Simulation summary

At the PBEsol level, half-Heusler HfNiSi ((001)-plane biaxial strain: -0.75%) shows a calculated bandgap of 0.68 eV.
At the rev-vdW-DF2 level, a sheet of BiOBr shows a calculated bandgap of 2.43 eV.